Computed values

According to PBE+D3(BJ), Ta2Mo2S7Se (P3m1, no. 156) has a ΔEf of -1.0 eV/atom.
At the PBE+D3(BJ) level, AlSb (F-43m) shows a directionally averaged hole effective mass (harmonic mean) of 0.181 m_0. In experiments on AlSb (F-43m), the hole mass is 0.4 m_e (zincblende, 300 K).
According to PW91, ordered PbS0.2Te0.8 (I4/mmm, no. 139) has a calculated lowest direct band-gap energy E_dir of 0.491 eV.
At the GGA-PBEsol level, PbSrHf2O6 (Fm-3m, no. 225) shows an energy relative to the P4/mmm phase of -0.12 meV atom⁻¹.
According to PET-OMat-S (machine-learned potential), ordered ReSe0.5Te1.5 (P3m1, no. 156) (remark: doubtful: it includes the strain energy of another functional's geometry) has a ΔEf of 0.1 eV/atom.
According to MEAM (force field), MnFeNi6 (P4/mmm, no. 123) ((001) plane strained biaxially by +0.5%) has a strain energy per atom of 0.424 meV atom⁻¹ and a mean biaxial stress (tension positive) of 1.201 GPa.
According to HSE06@PBE, KNbO3 (Amm2, no. 38) has a calculated lowest direct band-gap energy E_dir of 4.631 eV.
According to MACE-MPA-0 (machine-learned potential), ordered WGe0.2Si1.8 (Fmm2, no. 42) (remark: without LO-TO splitting) has a highest Γ-point phonon frequency of 400 cm-1.
At the GLLB-SC level, Sc2Ti2O7 (C2/m, no. 12) (remark: doubtful) shows an effective mass of electrons of 4.76 m_0.
At the GGA-PBE level, Sc2GeSiO7 (Cm, no. 8) ([010]–[001] shear strain: +4.5%) (remark: doubtful) shows a directionally averaged hole effective mass (harmonic mean) of 2.977 m_0.
At the r²SCAN level, PtPdSi2 (Pmn2_1, no. 31) ((010) plane strained biaxially by +2%) shows a d_max from Pd to its first coordination shell of 2.992 Å and a strain perpendicular to the (010) plane of -1.503 %.
According to GGA-PBEsol, HfVN2 (P-6m2, no. 187) ((0001) plane strained biaxially by +1.2%) has a lattice parameter a of 2.968 Å, a c of 5.261 Å, a mass density of 10.65 g/cc, a mean nearest-neighbour distance of 2.134 Å, a shortest bond length from Hf to its first coordination sphere of 2.216 Å and a d_max from Hf to its first coordination shell of 2.216 Å.
At the GGA-PBEsol level, ordered Mg0.25Zn0.75O (P3m1, no. 156) (+1% uniaxial deformation along [0001]) shows an average volume per atom of 12 Å^3/atom.
At the GGA-PBEsol level, ordered Sn0.4375Si0.5625 (R3m, no. 160) ((0001) plane strained biaxially by -3%) shows a strain perpendicular to the (0001) plane of 1.912 %.
According to GGA-PBE, Na2O (Fm-3m) (+1.2% uniaxial strain along [111]) has a strain energy per atom of 0.347 meV atom⁻¹ and a uniaxial stress (tension positive) of 0.706 GPa.
At the DFT-LDA level, RuNbO4 (Cmmm, no. 65) ([100]–[010] shear strain: +2.25%) shows a magnetic moment of 0.1 μB per atom.
At the GGA-PBEsol level, LaNiSi (I41md) (-3% biaxial strain in the (001) plane) shows a N(E) within ~0.2 eV of EF of 0.771 states/eV per atom, a strain energy per atom of 17.61 meV atom⁻¹ and a mean biaxial stress (tension positive) of -4.460 GPa.
At the HSE06@PBE level, MgZn5Te6 (Pmm2, no. 25) shows a calculated lowest direct band-gap energy E_dir of 2.281 eV.
At the GGA-PBE level, a free-standing 2D crystal of GaS (-1.2% in-plane biaxial strain) shows a mean nearest-neighbour distance of 2.349 Å, a vertical distance between the top and bottom atoms of 4.672 Å, a shortest bond length from S to its first coordination sphere of 2.349 Å and a d_max from S to its first coordination shell of 2.349 Å.
According to GGA-PBE, SiZr3O8 (Pmm2) has an average volume per atom of 11 Å^3/atom.
At the vdW-DF-C09 level, FeCoF4 (Cmmm, no. 65) (uniaxial [010] strain of -2.4%, laterally clamped) shows a frequency of the lowest Γ-point optical mode (negative values denote imaginary frequencies) of -64.11 cm-1.
According to GGA-PBE, In4GaAl2P7 (R3m, no. 160) (-1% uniaxial deformation along [0001]) has a directionally averaged hole effective mass (harmonic mean) of 0.238 m_0.
At the HSE06@PBE level, CdB2ZrO6 (R-3) (+2% biaxial strain in the (0001) plane) shows a calculated energy band gap of 5.3 eV.
According to r²SCAN, CsKMgSe2 (P-4m2, no. 115) has an average volume per atom of 34 Å^3/atom.